Simulation summary

## Au4Cu2Zn3, thin film exposing the (001) face, about 12 Å thick (on the ordered crystal's own axes)
HISS results
work function: 4.5 eV

## NbW2Mo (space group Fm-3m), (110) surface, 9.0 Å film
r2SCAN+SOC results
work function: 4.7 eV

## RuAl6Si2 (10-10) surface (space group P-62m), 11.7 Å film
PBEsol results
remark: doubtful
work function: 3.8 eV

## Hf2TiSe2Te4 (space group C2/m), two-dimensional crystal, 2 layers
r²SCAN results
work function: 5.0 eV

## PdZn3 (space group I4/mmm), (100) surface, 3.7 Å film
r2SCAN+SOC results
work function: 4.3 eV

## Ta4SnC2P (space group P-6m2), (11-20) surface, 8.1 Å film
r2SCAN+SOC results
work function: 4.2 eV

## YZnGa3, thin film exposing the (100) face, about 8 Å thick
LDA results
work function: 4.4 eV

## CoVO4 (110) surface (space group Cmcm), 13.5 Å film
r2SCAN+rVV10 results
remark: doubtful: the run may have ended in a false, metastable or unconverged electronic or spin state
work function: 3.9 eV

## Mo6Ag (010) surface (space group Fmmm), 11.0 Å film
r²SCAN results
work function: 4.5 eV

## Ag2Cu2TeO6, thin film exposing the (010) face, about 9 Å thick (on the ordered crystal's own axes), with Co for the outermost Cu
BEEF-vdW results
remark: doubtful: the run may have ended in a false, metastable or unconverged electronic or spin state
work function: 5.1 eV

## Ni5SiSe2 (space group I4/mmm), two-dimensional crystal, 2 layers
rVV10 results
work function: 4.7 eV

## Ir3Co, thin film exposing the (100) face, about 8 Å thick, with Rh for the outermost Co
r²SCAN results
remark: doubtful
work function: 5.4 eV

## Ta11Nb (010) surface (space group Cmmm), 13.9 Å film
rev-vdW-DF2 results
work function: 5.1 eV

## Fe3Co2Ni7 (001) surface (space group C2), 6.0 Å film
r²SCAN results
work function: 5.1 eV

## Ti3Ta (space group Imm2), (100) surface, 4.2 Å film
PBEsol results
work function: 3.6 eV

## MnFe3Co (space group Imm2), (110) surface, 4.0 Å film
PBEsol results
remark: doubtful
work function: 5.0 eV

## Au5Al (10-10) surface (space group P-62m), 8.6 Å film
HSE06 results
remark: doubtful: the k-mesh, or the interpolation on it, may be too coarse
work function: 4.9 eV

## Pd5SnSe2, two-dimensional crystal
BEEF-vdW results
work function: 5.1 eV

## Ti3TaAl2C2 (11-20) surface (space group P3m1), 4.6 Å film
HSE06 results
work function: 3.8 eV

## Y2PdGa (110) surface (space group P4/mmm), 7.4 Å film
r²SCAN results
work function: 3.4 eV

## Sc2SnN (11-20) surface (space group R-3m), 9.8 Å film
r2SCAN+D3(BJ) results
work function: 3.0 eV

## Hf2Ir (100) surface (space group I4/mmm), 4.9 Å film
PBEsol results
work function: 4.1 eV

## BaFeSi3 (100) surface (space group I4mm), 10.6 Å film
r²SCAN results
remark: doubtful
work function: 3.1 eV

## BaRh2In (11-20) surface (space group R-3m), 11.5 Å film
PBEsol results
work function: 3.4 eV